Computed values

(010)-oriented GeSc2Se2Te2 surface (Imm2), 8.7 Å film by HSE06 hybrid DFT -> conduction band minimum below the vacuum level 3.82 eV
(010)-oriented α-vanadium(V) oxide surface (Pmmn), 17.3 Å film by DFT (PBEsol) -> conduction band minimum below the vacuum level 5.61 eV [experiment: V2O5 (Pmmn): electron affinity = 6.46 eV]
SnGe (F-43m), (110) surface, 6.6 Å film, hydrogen-capped by DFT (PBE) -> conduction band minimum below the vacuum level 3.82 eV
PbSiAs2 (R3m), sheet, 1 layer by DFT (PBE) (remark: doubtful) -> conduction band minimum below the vacuum level 3.52 eV